Within PET-OMat-S (machine-learned potential), cubic dicalcium germanide (+1.5% biaxial strain in the (001) plane, other dimensions held) is found to have an energy relative to the unstrained cell of 3.643 meV/atom and a mean in-plane stress, positive in tension of 1.219 GPa.